| formula | space group | case | theory | remark | change in the rigid work of separation per B atom (from the pure crystal's) [eV] | peak traction (in rigid separation) [GPa] | relative change in the peak traction (from the pure crystal's) [%] |
|---|---|---|---|---|---|---|---|
| CoSi2 | Fm-3m | cleavage through a sheet of B on Si sites in the (111) plane, fluorite-type structure, 2.05 B per nm² or 1 per 4 primitive cells of the plane, neutral cell, cut between atomic planes 1.53 Å apart, with Si outermost on both sides | r²SCAN | not checked against measurements | 0.58 | 31.2 | 1.6 |